Compound  Space group  System  Theory  Result
Sc4Te  P-421c  -  PET-OMat-S (machine-learned potential)  G_VRH 30.98 GPa; E_VRH 78.56 GPa; single-crystal elastic constant C11 98.99 GPa; single-crystal elastic constant C12 43.04 GPa; single-crystal elastic constant C13 32.41 GPa; single-crystal elastic constant C33 95.19 GPa
KScAg4O4  I-4m2  under 5 GPa  LDA  average electron effective mass 0.31 mₑ